DFT results

## hexagonal Ge3C (space group #186)
PBE+D3 results
remark: doubtful
density of states within about 0.4 eV of the Fermi level: 0.177 states/eV per atom

## titanium dioxide (TiO2), (100) film, about 9 Å thick, with S for the outermost O
DFT-r2SCAN results
electron affinity: 6.21 eV